Computed values

- RuCoPd2Si8 in P4mm, no. 99, +1.5% (001) biaxial strain: DFT (PBEsol) volume 14.7 Å³/atom
- Mo2SSe3, freestanding sheet: DFT (PBEsol) (remark: doubtful) electron affinity 3.73 eV